First-principles data

When a cadmium atom occupying an indium lattice site in Ag$_2$InSe$_2$S [Cc] (1 out of 6) is calculated with HSE06, the density of states within about 0.4 eV of the Fermi energy is 0.486 states/eV per atom.